DFT results

crystal & system & method & remark & result \\
\hline
Au3Cu on AlGaN2(10-10) & - & r2SCAN with HSE06 band edges & this method failed its lab check & electron barrier 2.14 eV; hole barrier 2.05 eV \\
body-centered cubic V(110)/cubic CdSe(110) interface & - & r2SCAN+rVV10 with HSE06 band edges & this method failed a lab check: a barrier's change between two metals on one substrate & electron barrier -0.41 eV; hole barrier 1.80 eV \\
a-Ti$_{0.6}$Zr$_{0.4}$O$_2$ on top of GaN & - & r2SCAN with hybrid band edges & a learned potential made the glass & hole barrier 1.054 eV \\
tetragonal Si$_3$Ge(112) [diamond structure (110)]/cubic CdTe(110) heterointerface & - & r2SCAN+rVV10 with HSE06 band edges & - & valence offset (film less substrate) 0.61 eV; conduction offset (film less substrate) 0.14 eV \\
cubic ScSb(100) on top of spinel MgSc$_2$S$_4$(110) & - & r2SCAN+rVV10 & this method failed a lab check: work of separation & work of separation 0.69 J/m² \\
P4/nmm BiOF(001) on P63/m Si3N4(10-10) & - & r2SCAN+rVV10 & - & work of separation 1.59 J/m²; shortest distance across 1.65 Å; interface dipole -1.72 eV \\
C(0001) (graphite structure) covered by Fe(110) & - & r2SCAN+rVV10 & - & spacing 2.10 Å \\
Ni3W on amorphous Al2O3 & - & r2SCAN with HSE06 band edges & a learned potential made the glass; doubtful & hole barrier 3.976 eV \\
interface between TaGe$_2$ and 4H-SiC(0001) & - & r2SCAN with HSE06 band edges & this method failed its lab check & electron barrier 1.35 eV; hole barrier 1.79 eV \\
crystalline IrPt in contact with a-ZrO$_2$ & - & r2SCAN meta-GGA & a learned potential made the glass & work function of the parted electrode 5.588 eV; unrelaxed work of separation 1.587 J/m² \\
β-AlGa$_{0.75}$In$_{0.25}$O$_3$/β-Al$_{0.5}$In$_{0.25}$Ga$_{1.25}$O$_3$ heterojunction, coherently strained to (001)-oriented β-Ga$_2$O$_3$ & - & a dielectric-dependent hybrid with spin–orbit coupling & - & electron barrier from the first layer into the second -0.348 eV; computed first layer's gap 5.706 eV; computed second layer's gap 5.159 eV \\
cubic Ir(100) on top of hexagonal ZnO(11$\bar{2}$0) & - & r2SCAN+rVV10 & - & shortest distance across 2.15 Å; interface dipole 1.00 eV \\
interface between Zr$_2$Si and Si(110), with Pd segregated at the interface & - & r2SCAN meta-GGA & - & interface energy 0.30 J/m² \\
interfacial selenium impurity on silicon lattice sites, Er$_3$Si$_5$(0001) on Si(111) & areal density 0.65 × 10¹⁴ cm⁻² & r2SCAN meta-GGA & an idealized interface; this method failed its lab check & segregation energy (from the interior of Si) -1.68 eV; segregation energy (from the interior of Er3Si5) 1.39 eV; shift of the electron barrier (doped less clean) -0.01 eV \\
amorphous Hf0.7P0.3O2.15 on GaN & - & dielectric-dependent PBE0 & a learned potential made the glass & computed insulator gap 7.217 eV \\
crystalline Nb3W on amorphous Al2O3 & - & r2SCAN meta-GGA & a learned potential made the glass & work function of the parted electrode 4.561 eV; unrelaxed work of separation 2.965 J/m² \\
In$_{0.125}$Al$_{0.875}$As$_{0.9375}$P$_{0.0625}$/In$_{0.1875}$Al$_{0.8125}$As$_{0.0625}$P$_{0.9375}$ heterojunction, coherently strained to (001)-oriented GaAs & - & HSE06 with spin–orbit coupling & - & electron barrier from the first layer into the second -0.272 eV; hole barrier from the first layer into the second 0.375 eV; computed first layer's gap 1.881 eV; computed second layer's gap 1.984 eV \\
GaN/Al0.9375Ga0.0625N on GaN(0001) & - & HSE06 with spin–orbit coupling & this method failed a lab check: barrier for holes & hole barrier from the first layer into the second 0.492 eV \\
Sc(0001)–ML HfSe$_2$ interface & - & r2SCAN+rVV10 & - & unrelaxed work of separation 2.095 J/m²; spacing 2.173 Å; work function of the contact 3.680 eV; change of vacuum level on adding the sheet 1.089 eV \\
orthorhombic Ni$_2$Si(100) on top of cubic BAs(110) & - & r2SCAN+rVV10 & - & shortest distance across 1.88 Å; interface dipole -0.54 eV \\
Zr3Fe on ZnO(0001) & - & r2SCAN with HSE06 band edges & this method failed its lab check & electron barrier -0.66 eV; hole barrier 3.16 eV \\
amorphous Si0.8Nd0.2O1.9 on 4H-SiC & - & dielectric-dependent PBE0 & a learned potential made the glass; 4f levels left out & computed insulator gap 7.942 eV \\
D03 Fe$_3$Si(100)/orthorhombic PdP$_2$O$_6$(210) interface & - & r2SCAN+rVV10 with HSE06 band edges & this method failed a lab check: a barrier's change between two metals on one substrate & electron barrier 2.77 eV; hole barrier 1.19 eV \\
orthorhombic ScAlN$_2$(100) [wurtzite (11-20)] on top of orthorhombic BiNbO$_4$(010) & - & r2SCAN+rVV10 & - & work of separation 1.58 J/m²; shortest distance across 2.16 Å; interface dipole -0.11 eV \\